Simulation summary

Compound & Case & Functional & Remark & Result \\
\hline
pristine NiAl (110) facet & surface Ni atom (bonded to 6 Al and 4 Ni, and to C of the adsorbate; 0.1 Å below the adsorbate-free surface's top heavy atom; one of 2 alike) beside reacted GaMe3 (split into C2H6Ga (on Ni) and CH3 (on Al and Ni)), surface concentration Γ = 1.08 nm⁻² & r2SCAN ΔSCF on r2SCAN+rVV10 geometries & its lab check passed, but had no case like this; other products may be lower & core-level Ni 2p3/2 binding energy (from the Fermi level, calibrated to one measured line) 852.60 eV; core-level Ni 2p3/2 binding-energy shift (relative to the substrate's own line) -0.28 eV; initial-state part of the Ni 2p3/2 shift (relative to the substrate's own line) -0.20 eV; final-state (screening) part of the Ni 2p3/2 shift (relative to the substrate's own line) -0.08 eV \\
bare (010) surface of NiSi (space group Pnma, b < a and b < c) & surface Ni atom (bonded to 5 Si, and to C and Al of the adsorbate; 0.2 Å above the adsorbate-free surface's top heavy atom) beside intact adsorbed AlMe3, surface concentration Γ = 0.89 nm⁻² & PBEsol ΔSCF on r2SCAN+rVV10 geometries & its lab check passed, but had no case like this; the thin slab distorts; the surface is metastable, as it has a lower form; its calibration, in a metal, may not carry over; at best metastable, as a reacted form is lower & core-level Ni 2p3/2 binding energy (from the Fermi level, calibrated to one measured line) 852.98 eV \\